Cs2PdS2 (Immm) / PBEsol / bulk modulus 34 GPa
La2MgNY (P4/mmm) / PBEsol / bulk modulus 53 GPa